Simulation summary

When Zr in place of one Al atom 4.2 Å below the Al/Ru-terminated RuAl(110) surface is calculated with rev-vdW-DF2 (remark: this method missed its lab check on pure metals), the substitution energy (Zr taken from solid Zr, Al returned to solid Al) is -0.10 eV. When S in place of one Si atom 0.5 Å below the Si/Ti-terminated C54-TiSi2(131) surface (axes a < b < c) is calculated with BEEF-vdW on rescaled rev-vdW-DF2 geometries (remark: the same calculation in rev-vdW-DF2 missed its lab check on pure metals; run without spin, though it may be magnetic), the substitution energy (S taken from gaseous H2S minus H2, Si returned to solid Si) is -0.67 eV and the segregation energy (from the like site 4.6 Å deep, negative if this site is favored) is -0.64 eV. When a single Hf_Co defect in the first atomic layer of CoSi<sub>2</sub>(110) (Co/Si termination) (Hf relaxes off the site) is calculated with BEEF-vdW on rescaled rev-vdW-DF2 geometries (remark: the same calculation in rev-vdW-DF2 missed its lab check on pure metals), the substitution energy (Hf taken from solid Hf, Co returned to ferromagnetic solid Co) is 0.42 eV and the segregation energy (from the like site 3.8 Å deep, negative if this site is favored) is -1.76 eV. When substitutional S replacing one N atom at a depth of 2.1 Å beneath the TiN(100) surface is calculated with r2SCAN+rVV10 on rescaled rev-vdW-DF2 geometries (remark: the same calculation in rev-vdW-DF2 missed its lab check on pure metals), the substitution energy (S taken from gaseous H2S minus H2, N returned to gaseous NH3 minus 3/2 H2) is 2.98 eV and the segregation energy (from the like site 4.3 Å deep, negative if this site is favored) is 0.24 eV. We ran BEEF-vdW on rescaled rev-vdW-DF2 geometries on a single substitutional Ir impurity in the surface plane of Mo(100) (remark: the same calculation in rev-vdW-DF2 missed its lab check on pure metals) and found that its substitution energy (Ir taken from solid Ir, Mo returned to solid Mo) is -1.08 eV and its segregation energy (from the like site 4.6 Å deep, negative if this site is favored) is -1.17 eV. When Ru/Si-terminated RuSi(110) (CsCl structure) with one Si atom at a depth of 2.1 Å replaced by Sc is calculated with BEEF-vdW on rescaled rev-vdW-DF2 geometries (remark: the same calculation in rev-vdW-DF2 missed its lab check on pure metals), the substitution energy (Sc taken from solid Sc, Si returned to solid Si) is -0.69 eV and the segregation energy (from the like site 4.2 Å deep, negative if this site is favored) is 0.09 eV. We ran rev-vdW-DF2 on the NiSi(010) slab with one Ag atom substituted at the Ni site 5.0 Å below its Ni/Si-terminated surface (axes b < a < c) (remark: this method missed its lab check on pure metals) and found that its substitution energy (Ag taken from solid Ag, Ni returned to ferromagnetic solid Ni) is 2.31 eV.